r2SCAN meta-GGA gives AlNbRhRu(110) surface (P4mm) (slab thickness = 4.2 Å) a surface energy σ of 2.1 J/m^2.
r²SCAN+rVV10 gives the (100) surface of NaIO3 (Pnma) (12.8 Å film) a surface energy σ of 0.5 J/m^2.
r2SCAN meta-GGA gives the (110) surface of Sc2Hf2N3 (C2/m) (9.1 Å film) a surface energy σ of 2.5 J/m^2.
GGA-PBEsol gives BBaCuSe₃(100) surface (C2/m) (slab thickness = 10.3 Å) (remark: doubtful: the cells may differ in a second way, such as a distortion that only some of them made, so their differences needn't come from the stated change) a surface energy σ of 0.3 J/m^2.
r²SCAN+SOC gives the (100) surface of CaYZn4 (Immm) (8.8 Å film) a surface energy σ of 1.2 J/m^2.
GGA-PBEsol gives GeY(001) surface (I4₁/amd) (slab thickness = 16.0 Å) a surface energy σ of 1.0 J/m^2.
HSE06 hybrid DFT predicts that Hf₂Mo₃Si₄(010) surface (P2₁/c) (slab thickness = 13.4 Å) (remark: doubtful: it includes the strain energy of another functional's geometry) has a surface energy σ of 2.4 J/m^2.
GGA-PBEsol gives PtSSi(100) surface (Pca2₁) (slab thickness = 11.5 Å) a surface energy σ of 1.4 J/m^2.